Within r2SCAN ΔSCF on r2SCAN+rVV10 geometries, a Cl atom (bonded to Zr, and to 3 W of the surface) of intact adsorbed ZrCl4 on bare W(110) (coverage 0.88 per nm²) (remark: its lab check passed, but had no case like this; partly dissociated, with a bond stretched by over 18%) is found to have a Cl 2p3/2 BE (vs. E$_{F}$, one-point calibration to experiment) of 199.67 eV.

Within RPBE//r2SCAN+rVV10, Br-exchanged Ge(110):H (one H per top Ge atom) with 6.6 H per nm² converted to Br (periodic surface cell, 1.36 nm² in area) (remark: r2SCAN+rVV10 missed its lab check on level shifts) is found to have a surface-modification-induced change in vacuum level relative to the electrostatic potential at the slab center of 1.19 eV.

Within rev-vdW-DF2, the band of the O-H stretch of hydrogen-bonded OH bonded to two Zr (3 modes per cell) at the reacting site before the step O-H* + MoO2Cl2 → O-MoO2Cl* + HCl on hydroxylated m-ZrO$_{2}$(001) (7.5 μ-OH per nm²) (computational cell 1.1 nm² in area) (remark: not checked against measurements) is found to have an infrared intensity I$_{⊥}$ (per cell, field perpendicular to the surface plane) of 12 km/mol.

the reactant complex of the gas-phase oxygen transfer Ir(hfac)(CO) + N2O → IrO(hfac)(CO) + N2 (singlet; hfac: hexafluoroacetylacetonate) was studied in PBE0-D3(BJ)//ωB97X-D3(BJ) (remark: not checked against measurements; strong spin-orbit coupling is left out), where its ΔH_298 with respect to the isolated reactants equals -150.1 kJ mol⁻¹.

An N atom (bonded to 2 C and Zr) of intact adsorbed Zr(NMe2)4 on clean MgO(100) surface (adsorbed at a surface density of 0.71 × 10¹⁴ per cm²) was studied in r2SCAN+rVV10, where its bonded N–C distance equals 1.45 Å, its bonded N–Zr distance equals 2.11 Å and its vertical distance above the highest heavy atom of the adsorbate-free surface equals 4.7 Å.

adsorbed CH$_{3}$O on Al/Ru-terminated RuAl(110) was studied in r2SCAN+rVV10//rev-vdW-DF2 (remark: the same calculation in rev-vdW-DF2 missed its lab check; the slab's lower magnetic state isn't used), where its formation energy E$_{f}$ with respect to gaseous CH$_{4}$, H$_{2}$O and H$_{2}$ equals 0.21 eV.

Within DFT-r2SCAN, an In dangling-bond defect (two In–P back bonds, one In–O) in the interfacial region of HfO$_{2}$ on In-terminated InP(001) (0.9 Å into the InP from interface 2, the lower cation-terminated (001) face of InP against HfO2, total charge 0, reaction: among the atoms of In• + H2O, a step that breaks In-P and O-H and forms In-H and Hf-O) (remark: one path at one site in one model; a more direct path may be much lower; the products have a lower arrangement; only H's modes are counted; not checked against measurements) is found to have a ZPE(TS) − ZPE(initial state), H isotope of -0.204 eV, a ZPE correction to E$_{a}$,fwd with D in place of H of -0.144 eV, a ΔZPE‡_rev (H) of -0.034 eV, a ΔE$_{ZPE}$,rev (D) of -0.024 eV, a reaction ZPE change, products minus reactants, with ¹H of -0.170 eV and a ZPE correction to ΔE$_{rxn}$ with D in place of H of -0.120 eV.

Within r2SCAN ΔSCF on r2SCAN+rVV10 geometries, an N atom (bonded to 3 C and Al) of intact adsorbed AlH3(NMe3) on bare Rh(111) (coverage 1.01 per nm²) (remark: not checked against measurements; partly dissociated, with a bond stretched by over 18%) is found to have an initial-state part of the N 1s shift (relative to N bonded to 3 C and Al in gaseous AlH3(NMe3), after adding the adsorbate-free surface's work function) of 2.48 eV.

Within RPBE//rev-vdW-DF2, HCl* → Cl* + H* on IrAl(110) (Al/Ir-terminated) with 7.8 Cl/nm² preadsorbed (slab area 1.02 × 10⁻¹⁴ cm² per cell) (remark: the barrier may be too high, as the path starts above the reactants' lowest state; the layer rearranges into a higher form than its reference, and a lower one may exist) is found to have an activation barrier relative to the adsorbed reactant of 1.35 eV and a transition-state energy relative to the gas-phase reactant of 1.40 eV.

Within DFT-HSE06, Mg on Zn's site next to W on In's site in InGaZnO4 in P2/m (Ga and Zn ordered in rows, charge +2, spin 1/2, on the In site with 6 O at a mean 2.19 Å, about C1 symmetry, nucleus: Ga with 5 O at 1.85 to 2.11 Å, 3.63 Å from the atom with the most spin) (remark: sensitive to the k-mesh; the isotropic part lacks core polarization) is found to have a smallest-magnitude principal value of the ⁶⁹Ga hyperfine tensor of 26.2 MHz, a ⁶⁹Ga A-tensor eigenvalue of intermediate magnitude of 26.3 MHz and a principal value of A(⁶⁹Ga) with the greatest magnitude of 30.5 MHz.

An O atom (bonded to 3 Ga and 1 Zn; to 2 Ga and 1 Zn without the defect; 3.51 Å from the defect) at interstitial H (charge -1; as a hydroxyl; nearest metals Ga at 2.4 Å, Ga at 2.5 Å, Ga at 2.9 Å, Ga at 3.0 Å and Ga at 3.2 Å) in gallium zinc oxide (amorphous, 5 Ga per 1 Zn) was studied in DFT-r2SCAN (remark: not checked against measurements; a learned potential made the glass; metals trap two of the electrons; includes a lasting rearrangement of the glass; without the cell's charged background, about 0.2 eV higher per unit of positive charge; with the core hole its sign may differ), where its ΔE$_{B}$(O 1s, initial state) with respect to the pristine-film O average equals -0.17 eV and its O 1s binding energy shift in the initial-state approximation, relative to the same atom without the defect equals 0.29 eV.

Within DFT-r2SCAN, Al,H-codoped polar orthorhombic ZrO$_{2}$ (Pca2₁) with Al on 6.25% of cation sites and H on 3.12% of anion sites (fully relaxed, single Zr$_{30}$Al$_{2}$O$_{62}$H$_{2}$ SQS) (remark: not checked against measurements) is found to have a bulk modulus (Voigt–Reuss–Hill average) of 195 GPa and a shear modulus G (VRH) of 96 GPa.